gaseous MoCl3I⁻, quartet, anion of: trichloroiodomolybdenum by ωB97X-D3(BJ) → max. bond angle Cl-Mo-I 142 degrees